Calculated properties

* PbSnZn2Te4 in R3m: LDA volume 27 Å^3/atom
* BaSrZr₂O₆ in Amm2, -1% biaxial strain in the (100) plane: PBEsol volume 14 Å^3/atom
* K₂Cd in P6/mmm: HSE06 calculated band gap 0.0 eV
* SrAuS2 in R-3m: LDA (remark: doubtful: the cell's symmetry or starting geometry may have kept it from a lower structure) formation energy from the elements -0.8 eV per atom
* Ti15In6Bi2As in Fmmm: HSE06 formation energy from the elements -0.3 eV per atom
* Zr₃SSe₃Te₂ in P3m1, +2.4% biaxial strain in the (0001) plane, other dimensions held: r²SCAN+D3(BJ) nearest-neighbor distance averaged over all atoms 2.726 angstrom, minimum distance from S to its nearest neighbors 2.604 angstrom, longest S–neighbour distance in the first coordination sphere 2.604 angstrom
* TiRu5CoAl5 in I-4m2: r2SCAN N(E) within ~0.4 eV of E_F 0.632 states/eV per atom
* Ti₃SbO₂ in P-3m1: r²SCAN+SOC N(E) within ~0.2 eV of E_F 0.802 states/eV per atom